Calculated properties

Compound & Space group & System & Method & Remark & r2SCAN energy of H2 fragments coadsorbed on neighboring sites [eV] \\
\hline
Mg8TiHg7 (114) & Pmm2, no. 25 & - & r2SCAN & on the second side of (114), next to Mg and Ti & -0.51 \\
Li4MgO3 (21-2) & P2/c, no. 13 & - & r2SCAN & on (21−2), next to Li, Mg and O & -0.26 \\
CaMg2N2 & P-3m1 & (01-11) surface & r2SCAN & on (01−11), next to Ca and N & -0.39 \\
Ba2LaTaO6 (010) & P2_1/c, no. 14 & - & r2SCAN & on (010), next to La and O & -0.50 \\
Ba3Pb2O3 (100) & Cmcm, no. 63 & - & r2SCAN & on the BaO side of (100), next to Ba and O & -0.03 \\
Rh4PdCu4Zn7Ge2 & P4/mmm & (109) surface & r2SCAN & on (109), next to Rh and Zn & -0.66 \\